{"formula": "Lu3BiSb2O6", "sg": "C2/m", "xc": "SevenNet-0 (machine-learned potential)", "highest Gamma-point phonon wavenumber of the calculated cell [cm-1]": 514.4, "ΔE_mix vs. R-3m LuBiO2 and R-3m LuSbO2 [meV/atom]": -2.748}
{"formula": "In3GaN4", "sg": "P-43m", "xc": "r²SCAN", "highest Gamma-point phonon wavenumber of the calculated cell [cm-1]": 611.5, "ΔE_mix vs. F-43m GaN and F-43m InN [meV/atom]": 32.89}
{"formula": "SnGeSi6", "sg": "Pm", "xc": "r²SCAN", "highest Gamma-point phonon wavenumber of the calculated cell [cm-1]": 504.5, "ΔE_mix vs. P2/m SnSi3 and P2/m GeSi3 [meV/atom]": 3.077}
{"formula": "NbVF6", "sg": "I4/mmm", "case": "+1.5% biaxial strain in the (001) plane", "xc": "r²SCAN", "highest Gamma-point phonon wavenumber of the calculated cell [cm-1]": 573.5, "maximum site-projected spin moment [Bohr magnetons]": 2.280, "strain energy Es [meV/atom]": 5.597, "average in-plane normal stress (+ tensile, − compressive) [GPa]": 3.522}
{"formula": "SrBeSbH", "sg": "P3m1", "xc": "r²SCAN", "highest Gamma-point phonon wavenumber of the calculated cell [cm-1]": 1509}
{"formula": "ZrVBr6", "sg": "P-31m", "case": "under an applied pressure of 4.5 GPa", "xc": "SevenNet-l3i5+D3(BJ) (machine-learned potential)", "highest Gamma-point phonon wavenumber of the calculated cell [cm-1]": 298.6}
{"formula": "GeTeI", "sg": "P-1", "xc": "PET-MAD-S 1.6+D3(BJ) (machine-learned potential)", "highest Gamma-point phonon wavenumber of the calculated cell [cm-1]": 273.6}
{"formula": "Ag2HgSiSe4", "sg": "Pmn21", "xc": "GGA-PBEsol", "highest Gamma-point phonon wavenumber of the calculated cell [cm-1]": 406.6}
{"formula": "BaCuAgVS4", "sg": "C2", "xc": "PET-OMat-S (machine-learned potential)", "highest Gamma-point phonon wavenumber of the calculated cell [cm-1]": 397.1}
{"formula": "chalcopyrite CdGeAs2", "sg": "I-42d", "xc": "GGA-PBEsol", "highest Gamma-point phonon wavenumber of the calculated cell [cm-1]": 258.5}
{"formula": "MgGaAlSe2STe", "sg": "P1", "xc": "HSE", "highest Gamma-point phonon wavenumber of the calculated cell [cm-1]": 416.4, "ΔE_mix vs. P1 MgGaAlSe3Te and P1 MgGaAlS3Te [meV/atom]": 2.082}
{"formula": "Na4Ca4AsP3", "sg": "P-43m", "xc": "r²SCAN", "highest Gamma-point phonon wavenumber of the calculated cell [cm-1]": 257.1, "ΔE_mix vs. F-43m NaCaP and F-43m NaCaAs [meV/atom]": 1.459}
{"formula": "Ti4MgCd", "sg": "Cmmm", "xc": "PET-MAD-S 1.6 (machine-learned potential)", "highest Gamma-point phonon wavenumber of the calculated cell [cm-1]": 283.6, "ΔE_mix vs. I4/mmm Ti2Mg and I4/mmm Ti2Cd [meV/atom]": -33.57}
{"formula": "cubic perovskite PbMoO3", "sg": "Pm-3m", "xc": "PET-OMat-S (machine-learned potential)", "highest Gamma-point phonon wavenumber of the calculated cell [cm-1]": 734.5}
{"formula": "VRuAu2", "sg": "P4/mmm", "xc": "SevenNet-l3i5 (machine-learned potential)", "highest Gamma-point phonon wavenumber of the calculated cell [cm-1]": 193.6}
{"formula": "Ni2PtFe", "sg": "P4/mmm", "xc": "EAM (force field)", "highest Gamma-point phonon wavenumber of the calculated cell [cm-1]": 281.1, "ΔE_mix vs. Pm-3m Ni3Fe and Pm-3m Pt3Fe [meV/atom]": -62.30}